First-principles data

1. tetragonal Al5TaTi2 (space group P4/mmm), V_{Ta}⁰ defect, pure-element reservoirs, 32-atom supercell: DFT-PBEsol E_form 1.63 eV
2. SiC (space group Imm2), neutral Si vacancy, under +2.25% of biaxial strain in the (110) plane, 32-atom cell, Si-rich: DFT-PBE E_form 7.43 eV
3. tetragonal gallium arsenide (space group I-4m2), As_{i}⁰ defect, biaxially strained by -3% in the (001) plane, supercell of 32 atoms, arsenic-rich: DFT-PBEsol E_form 3.72 eV
4. trigonal SnTiS3Se (space group P3m1), O_{i}⁰ defect, pure-element reservoirs, 24-atom supercell: vdW-DF-cx (remark: doubtful: it includes the strain energy of another functional's geometry) E_form -1.44 eV
5. rhombohedral GeSi13 (space group R3m), V_{Si}⁰ defect (site 2 of 13), 42-site supercell, μ_Si at the Si-rich limit: DFT-PBEsol (remark: doubtful: it includes the strain energy of another functional's geometry) E_form 3.51 eV
6. WMoTe4 (space group P-3m1), neutral Te vacancy (site 3 of 4), 36-atom cell, from the pure elements: rev-vdW-DF2 E_form 2.79 eV
7. rhombohedral Si9C (space group R3m), V_{Si}⁰ defect (site 6 of 9), 40-site supercell, μ_C at the C-rich limit: DFT-PBE (remark: doubtful: it includes the strain energy of another functional's geometry) E_form 2.87 eV
8. zinc-blende SiGe, Ge_{i}⁰ defect, 32-site supercell, μ_Si at the Si-rich limit: PW91 (remark: doubtful) E_form 3.74 eV
9. trigonal MoWSeTe3 (space group P3m1), Mo_{W}⁰ defect, pure-element reservoirs, 24-atom supercell: RPBE (remark: doubtful: it includes the strain energy of another functional's geometry) E_form -0.54 eV
10. aktashite (Hg3Cu6As4S12), Hg_{As}⁰ defect (site 2 of 2), pure-element reservoirs, 25-atom supercell: DFT (LDA) (remark: doubtful: it includes the strain energy of another functional's geometry) E_form 0.78 eV
11. trigonal Sn3Ge5 (space group P3m1), V_{Sn}⁰ defect (site 2 of 3), 32-site supercell, μ_Sn at the Sn-rich limit: PET-MAD-S 1.6+D3(BJ) (machine-learned potential) E_form 2.50 eV
12. CdMg4S5 (space group Cm), neutral Mg vacancy (site 2 of 4), 30-atom cell, from the pure elements: AM05 E_form 6.08 eV